First-principles data

Task: estimate the HSE result for Cu interstitial defect near the interface between SiO2 and the underlying Si3N4 (0.5 Å into the amorphous SiO2 from interface 2, bonded to 2 N + 2 O at charge +2, bonded to 1 N + 1 O + 2 Si at charge -1, Fermi level at the VBM of amorphous Si3N4, against fcc Cu) (remark: one site in one model; its depth differs with its charge; a hybrid's energy for a metal is a doubtful reference; not checked against measurements).
Answer: ΔEf, charge state +1 -0.11 eV

Q: What does HSE06 (relaxed in HSE06) give for Cl occupying the oxygen site in amorphous 1:4:1 In-Ga-Zn oxide (substituting for O that had Ga neighbors at 1.85, 1.90 and 2.13 Å and one Zn at 2.20 Å, Fermi energy at the conduction band edge, with respect to ½Cl2 and ½O2) (remark: a learned potential made the glass; not checked against measurements; one site in one model)?
A: The ΔEf (charge +1) is 2.98 eV and the ΔEf (charge -1) is 3.24 eV.

Task: estimate the RPBE//rev-vdW-DF2 result for the SiI2N(CH3)2–TiSi2(131) adsorption system (Strukturbericht C54 substrate, Si/Ti termination, Miller indices in the a < b < c setting) (remark: the same calculation in rev-vdW-DF2 missed its lab check; an adsorbate has partly split; some starts fell apart, so it may be short-lived).
Answer: formation energy referenced to gas-phase CH4, NH3, SiH4, HI and H2 -0.38 eV

Task: estimate the rev-vdW-DF2 result for CH2CH2I* on CO-precovered Rh(111), 9.9 CO nm⁻² (1.01 nm² surface supercell) (remark: this method missed its lab check on clean surfaces).
Answer: E_form (ref. CH4(g), HI(g), H2(g)) 1.50 eV

Task: estimate the r²SCAN result for H interstitial near the polar-face interfaces of SiO2 on 4H-SiC, model 3 (3.1 Å into the amorphous SiO2 from interface 1, the Si face, (0001), of 4H-SiC against SiO2, bonded to 1 O at charge +1, bonded to 1 Si at charge -1, Fermi level at the VBM of 4H-SiC, against H2 molecules) (remark: one site in one model; not checked against measurements).
Answer: ΔEf, charge state -1 2.88 eV

Q: What does r²SCAN give for interstitial H near the interface of HfO2/SiO2 on Si(001) (1.3 Å into the amorphous SiO2 from interface 1, the upper (001) face of Si against SiO2, bonded to 1 Si at charge +1, bonded to 1 Si at charge -1, Fermi level at the VBM of Si, against H2 molecules) (remark: one site in one model; its rebonding leaves an atom further out short of a bond; not converged with the cell's size; not checked against measurements)?
A: The ΔEf, charge state +1 is 0.87 eV.

Q: What does optB88-vdW//rev-vdW-DF2 give for adsorbed H atom on the (321) surface of Mo precovered with 1.2 C6H5C2H5 per nm² (1.67 nm² cell, PhEt: ethylbenzene) (remark: the same calculation in rev-vdW-DF2 missed its lab check on clean surfaces)?
A: The formation energy relative to H2(g) is -0.77 eV.

Task: estimate the HSE result for interstitial oxygen near the 4H-SiC(0001)/Al2O3 interface (0.4 Å into the amorphous Al2O3 from interface 2, the C face, (000-1), of 4H-SiC against Al2O3, bonded to 3 Si at charge +2, bonded to 2 Al + 1 C at charge -2, Fermi level at the VBM of 4H-SiC, against O2 molecules) (remark: one site in one model; includes a wider rearrangement of the stack; the defect moves or rebonds away from this site; its depth differs with its charge; not checked against measurements).
Answer: ΔEf, charge state +2 -4.74 eV and ΔEf, charge state +1 -2.71 eV

Task: estimate the RPBE//rev-vdW-DF2 result for Al(CH3)2 on Al3Ti(110) with Al termination and an F precoverage of 15.0 per nm² (1.4 nm² surface supercell) (remark: the same calculation in rev-vdW-DF2 missed its lab check on clean surfaces; the surface itself rearranges; the layer has a lower arrangement that the search missed; may include a further rebuilding of the surface).
Answer: formation energy w.r.t. Al(s) + CH4(g) + H2(g) 0.36 eV

Task: estimate the rev-vdW-DF2 result for SiH3SiH2 adsorbed on Si-terminated IrSi(011) (axes b < a < c) precovered with 5.1 F per nm² (1.57 nm² cell) (remark: this method missed its lab check on clean surfaces; a bond is so stretched that an adsorbate may be little more than its pieces).
Answer: formation energy (reference species: SiH4(g), H2(g)) -1.93 eV

Task: estimate the HISS result for a Ga vacancy near the Al2SiO5/GaN(0001) interface (GaN/Al2SiO5, Ga-polar (0001) GaN at interface 1, 6.1 Å into GaN, 4×N coordination, EF at VBM of GaN, against α-Ga) (remark: one site in one model; a hybrid's energy for a metal is a doubtful reference; not checked against measurements).
Answer: ΔEf, charge state 0 8.17 eV, ΔEf, charge state -1 9.84 eV, ΔEf, charge state -2 12.14 eV and ΔEf, charge state -3 14.88 eV

Task: estimate the HSE result for Ga substituting for Al near the a-Al2O3/a-In3GaZn2O8 interface (4.4 Å into the amorphous Al2O3 from interface 2, at a site bonded to 5 O, Fermi level at the VBM of amorphous In3GaZn2O8, against α-Ga and fcc Al) (remark: one site in one model; a hybrid's energy for a metal is a doubtful reference; not checked against measurements).
Answer: ΔEf, charge state 0 2.96 eV

Q: What does HISS give for extra O atom at an interstitial site near the amorphous HfO2/amorphous Al2O3 interface (4.9 Å deep in a-Al2O3 from interface 1, 2 Al + 1 O bonded in charge state 0, 3 Al bonded in charge state -2, EF = VBM of amorphous HfO2, O2-molecule chemical potential) (remark: one site in one model; the defect moves or rebonds away from this site; not converged with the cell's size; its depth differs with its charge; not checked against measurements)?
A: The ΔEf, charge state -1 is 3.95 eV and the ΔEf, charge state -2 is 6.29 eV.

Task: estimate the HISS result for interstitial H near the interface of Al2O3 on Al0.25Ga0.75N(0001) (4.6 Å into the amorphous Al2O3 from interface 2, the N face, (000-1), of Al0.25Ga0.75N against Al2O3, bonded to 1 O at charge +1, bonded to 2 Al at charge -1, Fermi level at the VBM of Al0.25Ga0.75N, against H2 molecules) (remark: one site in one model; its depth differs with its charge; not checked against measurements).
Answer: ΔEf, charge state +1 -2.95 eV

Q: What does optB88-vdW//rev-vdW-DF2 give for NH2* on CO-precovered Ru(0001), 9.8 CO nm⁻² (1.02 nm² surface supercell) (remark: the same calculation in rev-vdW-DF2 missed its lab check on clean surfaces)?
A: The formation energy (reference species: NH3(g), H2(g)) is -0.72 eV and the ΔΔE_ads vs. clean surface (positive = weaker binding) is 0.02 eV.

Task: estimate the r²SCAN result for a Ga vacancy near the interface of SiO2 on the polar faces of Al0.25Ga0.75N (0.8 Å into the Al0.25Ga0.75N from interface 1, the metal face, (0001), of Al0.25Ga0.75N against SiO2, at a site bonded to 3 N + 1 O, Fermi level at the VBM of Al0.25Ga0.75N, against α-Ga) (remark: one site in one model; the defect moves or rebonds away from this site; includes a wider rearrangement of the stack; not converged with the cell's size; not checked against measurements).
Answer: ΔEf, charge state +3 2.36 eV

Q: What does optB88-vdW//rev-vdW-DF2 give for CH3CHI adsorbed on the (111) surface of Ir precovered with 2.5 Me-amd per nm² (1.61 nm² cell, Me-amd: N,N'-dimethylacetamidinate) (remark: the same calculation in rev-vdW-DF2 missed its lab check on clean surfaces)?
A: The E_form (ref. CH4(g), HI(g), H2(g)) is 0.59 eV.

Task: estimate the rev-vdW-DF2 result for Al(C2H5)Cp adsorbed on Al-terminated D023-ZrAl3(110) (remark: this method missed its lab check; some starts fell apart, so it may be short-lived).
Answer: formation energy w.r.t. Al(s) + CH4(g) + H2(g) 6.00 eV

Task: estimate the HISS result for extra O atom at an interstitial site near the amorphous HfO2/amorphous In2O3 interface (0.3 Å deep in a-HfO2 from interface 2, 1 Hf + 2 O bonded in charge state +2, 3 Hf bonded in charge state -2, EF = VBM of amorphous In2O3, O2-molecule chemical potential) (remark: one site in one model; includes a wider rearrangement of the stack; its depth differs with its charge; not checked against measurements).
Answer: ΔEf, charge state -2 4.94 eV

Task: estimate the rev-vdW-DF2 result for SiCl adsorbed on Si-terminated tetragonal WSi2(112) precovered with 14.5 O per nm² (1.24 nm² cell) (remark: this method missed its lab check on clean surfaces; the surface itself rearranges; the layer rearranges into a higher form than its reference, and a lower one may exist; the layer has a lower arrangement that the search missed; may include a further rebuilding of the surface).
Answer: E_form (ref. SiH4(g), HCl(g), H2(g)) -0.50 eV and ΔΔE_ads vs. clean surface (positive = weaker binding) 0.63 eV

Q: What does rev-vdW-DF2 give for Ti(CH3)Cl2 adsorbed on N/Ti-terminated TiN(100) (remark: this method missed its lab check)?
A: The formation energy relative to Ti(s), CH4(g), HCl(g) and H2(g) is -3.81 eV.

Q: What does r2SCAN+rVV10//rev-vdW-DF2 give for SiHI2 on the Si-terminated PtSi(011) surface (axes b < a < c) with a precoverage of 15.8 Si per nm² (1.58 nm² surface supercell) (remark: the same calculation in rev-vdW-DF2 missed its lab check on clean surfaces; the surface itself rearranges; the search may have missed a lower arrangement of the layer)?
A: The E_form (ref. HI(g), SiH4(g), H2(g)) is -2.62 eV and the ΔΔE_ads vs. clean surface (positive = weaker binding) is 0.24 eV.

Q: What does DD-PBE0 give for interstitial Cl in amorphous In-Zn oxide (In:Zn = 2:1) (at a site where it rests at charge -1 as a chloride ion, with Cl bonded to Zn at 2.23 Å, In at 2.79 Å, Fermi level at the conduction band minimum, against ½Cl2) (remark: a learned potential made the glass; not checked against measurements; one site in one model)?
A: The ΔEf (charge -1) is -0.70 eV.

Q: What does rev-vdW-DF2 give for Al(CH3)Cp adsorbed on Al/Ru-terminated RuAl(110) (remark: this method missed its lab check; an adsorbate's ring lies on the surface, and has nearly left its metal; some starts fell apart, so it may be short-lived)?
A: The formation energy w.r.t. Al(s) + CH4(g) + H2(g) is 3.67 eV.

Task: estimate the RPBE//rev-vdW-DF2 result for surface-bound CH3CHCHC on (10-11)-oriented hexagonal MoSi2 with silicon termination (remark: the same calculation in rev-vdW-DF2 missed its lab check).
Answer: formation energy (reference species: CH4(g), H2(g)) 4.93 eV

Task: estimate the HSE result for F_O in low-density a-InGaZnO4 (4.75 g/cm³) (O site, original bond lengths Ga–O 1.88 Å, In–O 2.10 and 2.22 Å, Zn–O 2.47 Å, EF at the CBM, referenced to ½F2 and ½O2) (remark: a learned potential made the glass; not checked against measurements; one site in one model; may include the glass's own relaxation; includes a lasting rearrangement of the glass).
Answer: ΔEf (charge -1) -0.36 eV

Task: estimate the HISS result for oxygen vacancy near the interface of (110)-oriented In0.5Ga0.5As with Al2O3 (0.3 Å into the amorphous Al2O3 from interface 1, the upper (110) face of In0.5Ga0.5As against Al2O3, at a site bonded to 2 Al + 1 Ga, Fermi level at the VBM of In0.5Ga0.5As, against O2 molecules) (remark: one site in one model; includes a wider rearrangement of the stack; the carrier is trapped on other atoms nearby; not converged with the cell's size; not checked against measurements).
Answer: ΔEf, charge state +1 4.05 eV

Q: What does HSE give for fluorine interstitial defect in a-Ga-Zn-O, Ga/Zn = 2/1 (mean over 4 sites with 2 Ga around the defect's anion, Fermi level at the conduction band minimum, against ½F2) (remark: a learned potential made the glass; not checked against measurements)?
A: The ΔEf (charge -1) is -3.38 eV.

Q: What does RPBE//rev-vdW-DF2 give for atomic C adsorbed on Al/Cu-terminated θ-CuAl2(101) (remark: the same calculation in rev-vdW-DF2 missed its lab check; the surface itself rearranges)?
A: The formation energy (reference species: CH4(g), H2(g)) is 2.52 eV.

Q: What does optB88-vdW//rev-vdW-DF2 give for SiH2I adsorbed on Ni/Si-terminated NiSi(111) precovered with 6.9 Cl per nm² (1.16 nm² cell) (remark: the same calculation in rev-vdW-DF2 missed its lab check on clean surfaces)?
A: The E_form (ref. SiH4(g), HI(g), H2(g)) is -1.08 eV and the ΔΔE_ads vs. clean surface (positive = weaker binding) is 0.80 eV.

Task: estimate the HSE result for In_P near the Al2O3/InP(001) interface with In termination of the InP (1.1 Å into the InP from interface 2, the lower cation-terminated (001) face of InP against Al2O3, at a site bonded to 4 In, Fermi level at the VBM of InP, against tetragonal In and black P) (remark: one site in one model; includes a wider rearrangement of the stack; a hybrid's energy for a metal is a doubtful reference; not checked against measurements).
Answer: ΔEf, charge state +4 -0.37 eV, ΔEf, charge state +3 -0.25 eV, ΔEf, charge state +2 -0.15 eV, ΔEf, charge state +1 0.88 eV, ΔEf, charge state 0 1.68 eV and ΔEf, charge state -2 4.55 eV

Task: estimate the HISS result for interstitial H near the interface of SiO2 on the polar faces of GaN (1.8 Å into the amorphous SiO2 from interface 1, the Ga face, (0001), of GaN against SiO2, bonded to 1 O at charge +1, bonded to 1 Si at charge -1, Fermi level at the VBM of GaN, against H2 molecules) (remark: one site in one model; its depth differs with its charge; not checked against measurements).
Answer: ΔEf, charge state +1 -2.39 eV